Computed values

vdW-DF gives Al2InGa5As7Sb (Pm, monoclinic) (remark: doubtful: it includes the strain energy of another functional's geometry) a mixing energy relative to In3Ga5As7Sb and Al3Ga5As7Sb in the Pm structure of 6.607 meV per atom.